Calculated properties

| crystal | space group | case | functional | remark | result |
|---|---|---|---|---|---|
| AgRhPtBi | F4̄3m, No. 216 | - | PBEsol | - | near-Fermi-level density of states (DOS, window half-width ≈ 0.2 eV) 0.796 states/eV per atom; average electron speed at the Fermi level 3.581 10⁵ m/s |
| Ti₂TaVSi₄ | Pmmm, No. 47 | - | RPBE | - | near-Fermi-level density of states (DOS, window half-width ≈ 0.2 eV) 0.569 states/eV per atom |
| ZrNbF₆ | Fm3̄m, No. 225 | - | r2SCAN | - | near-Fermi-level density of states (DOS, window half-width ≈ 0.2 eV) 1.029 states/eV per atom |
| Ag2CuSn | P3m1 | - | r2SCAN+rVV10 | - | near-Fermi-level density of states (DOS, window half-width ≈ 0.2 eV) 0.340 states/eV per atom |
| B2 nickel monoaluminide | Pm3̄m, No. 221 | +2% uniaxial deformation along [110], cell otherwise fixed | PBEsol | - | near-Fermi-level density of states (DOS, window half-width ≈ 0.2 eV) 0.417 states/eV per atom; average electron speed at the Fermi level 7.014 10⁵ m/s; strain energy Es 4.610 meV atom⁻¹; uniaxial stress σ (positive in tension) 6.133 GPa |
| TiAl2 | Cmmm | -2% uniaxial strain along [010] | PBE | - | near-Fermi-level density of states (DOS, window half-width ≈ 0.2 eV) 0.442 states/eV per atom; strain energy Es 3.703 meV atom⁻¹; uniaxial stress σ (positive in tension) -3.607 GPa |
| Nb₂CN | R3̄m, No. 166 | - | MS2 | - | near-Fermi-level density of states (DOS, window half-width ≈ 0.2 eV) 0.300 states/eV per atom; average electron speed at the Fermi level 7.491 10⁵ m/s |
| CdGeP₂ (cadmium germanium diphosphide) | R3m, No. 160 | using the CdSnP₂ cell parameters | AM05 | - | near-Fermi-level density of states (DOS, window half-width ≈ 0.2 eV) 0.257 states/eV per atom; average electron speed at the Fermi level 3.332 10⁵ m/s |
| HfSiGe₂ | R3m, No. 160 | - | WC | doubtful | near-Fermi-level density of states (DOS, window half-width ≈ 0.2 eV) 0.314 states/eV per atom |
| LaFePtGe₂ | I4̄m2, No. 119 | (001) plane strained biaxially by -1.5% | PBE | - | near-Fermi-level density of states (DOS, window half-width ≈ 0.2 eV) 1.034 states/eV per atom; spin polarization ratio near the Fermi energy -39.94 %; highest spin moment of any atom 2.183 μ_B; strain energy Es 4.175 meV atom⁻¹; average in-plane stress (tensile positive) -1.982 GPa |
| Co3Cu3Sn2 | R3m | - | PW91 | - | near-Fermi-level density of states (DOS, window half-width ≈ 0.2 eV) 0.940 states/eV per atom; spin polarization ratio near the Fermi energy -56.96 %; highest spin moment of any atom 1.345 μ_B |
| Ga₂NP | R3̄m, No. 166 | - | PBE | - | near-Fermi-level density of states (DOS, window half-width ≈ 0.2 eV) 0.269 states/eV per atom; average electron speed at the Fermi level 8.820 10⁵ m/s |
| PtNi5Si3 | Amm2 | - | PBEsol | - | near-Fermi-level density of states (DOS, window half-width ≈ 0.2 eV) 0.271 states/eV per atom |
| PtCu₅Al₂ | R3̄m, No. 166 | - | PBE | - | near-Fermi-level density of states (DOS, window half-width ≈ 0.2 eV) 0.273 states/eV per atom |
| ZrNbN₂ | P6̄m2, No. 187 | (0001) plane strained biaxially by -1% | WC+SOC | - | near-Fermi-level density of states (DOS, window half-width ≈ 0.2 eV) 0.345 states/eV per atom; average electron speed at the Fermi level 4.441 10⁵ m/s |
| Mn₆O | P3̄1m, No. 162 | +1.5% uniaxial deformation along [0001], cell otherwise fixed | PBEsol | - | near-Fermi-level density of states (DOS, window half-width ≈ 0.2 eV) 1.207 states/eV per atom; strain energy Es 3.312 meV atom⁻¹; uniaxial stress σ (positive in tension) 6.889 GPa |